DFT results

Zn on Si's site near the interface of amorphous SiO2 on amorphous InGaZnO4, 1.0 Å into the amorphous SiO2 from interface 1, at a site bonded to 4 O by HSE06 (remark: one site in one model; this method missed its lab check) => isotropic O-17 hyperfine coupling of the atom with the most spin (charge state +1) -53.4 MHz